crystal; space group; theory; remark; result; experiment
F2 Mn1; Pbcn, #60; r²SCANh; -; "calculated direct band gap 4.43 eV; mass per unit volume 4.04 g/cc; energy relative to competing phases -209 meV per atom"; "density 3.99 g/cm³ (orthorhombic high-pressure phase (II), X-ray density, X-ray diffraction); F2 Mn1 (rutile, P42/mnm): band gap 9.0 eV"
C2 N4 Zr9; P3̄c1, #165; DFT-r2SCAN; -; magnetic moment per atom 0.0 μB/atom; -
O6 Sm1 V2 Y1; P2₁/m, #11; DFT-r2SCAN; 4f moments left out; magnetic moment per atom 0.0 μB/atom; -
C1 N2 Re7; P3m1, #156; DFT-r2SCAN; -; "mass per unit volume 18.93 g/cc; energy relative to competing phases 14 meV per atom; cohesive energy (E_coh) 7.08 eV per atom; electronic density of states at the Fermi level N(E_F) 0.28 per eV per atom"; -